DFT results

Al4AsO3 in I4/mmm; DFT (LDA); cell volume per atom: 12.9 Å³/atom